Calculated properties

| Crystal | Symmetry | System | Theory | Remark | Isolated-ledge energy per unit length extrapolated from vicinal surfaces with 4.3–12.0 Å wide terraces [meV/Å] |
|---|---|---|---|---|---|
| titanium nitride (TiN) | Fm-3m, no. 225 | A step (close-packed, with a square microfacet) on the Ti-ended (111) surface, unreconstructed, one layer high | RPBE on rescaled PBEsol geometries | the same calculation in r2SCAN+rVV10 missed its lab check; a single point with large forces left, so relaxing it would change the energy; the unreconstructed terrace may be unstable against steps | -230.5 |